Y2CoAl3 [P63/mmc]
functional: r²SCAN
(ρλ)_max (worst transport axis): 39.9 ×10⁻¹⁶ Ω m²

C9H11FN2O3 [P-1]
functional: r²SCAN+rVV10
energy separation between the two highest valence bands: 0.17 eV

rhombohedral CaMgPBr [R$\bar{3}$m, #166]
functional: r²SCAN+rVV10
average Bader volume per Ca atom: 13.8 Å^3
average Bader volume per Mg atom: 6.4 Å^3
average Bader volume per P atom: 40.1 Å^3
average Bader volume per Br atom: 40.7 Å^3

orthorhombic Ca$_{2}$Au$_{2}$Ga [Immm, #71]
functional: r²SCAN
mean net atomic charge of Ca from Bader analysis: 1.40 e
mean net atomic charge of Au from Bader analysis: -1.27 e
mean net atomic charge of Ga from Bader analysis: -0.27 e

Li4CePu3S8 [R-3m]
functional: r²SCAN
average Bader volume per Li atom: 4.1 Å^3
average Bader volume per Ce atom: 19.6 Å^3
average Bader volume per Pu atom: 20.2 Å^3
average Bader volume per S atom: 31.5 Å^3

orthorhombic Ba$_{2}$PaO$_{3}$N [Immm, #71]
functional: r²SCAN
per-atom electron population of the occupied Ba(5p) states: 5.9
centroid of the occupied Ba 5p PDOS (E$_{VBM}$ = 0): -12.87 eV
per-atom electron population of the occupied Pa(6d) states: 1.8
centroid of the occupied Pa 6d PDOS (E$_{VBM}$ = 0): -3.81 eV
per-atom electron population of the occupied Pa(5f) states: 1.6
centroid of the occupied Pa 5f PDOS (E$_{VBM}$ = 0): -2.40 eV

orthorhombic Ag$_{6}$AuGe [Amm2, #38]
functional: r²SCAN
formation enthalpy: 0.04 eV per atom

monoclinic C$_{11}$H$_{8}$F$_{7}$N$_{2}$O$_{3}$PS [Pc, #7]
functional: r²SCAN+rVV10
average electron effective mass: 26.00 m0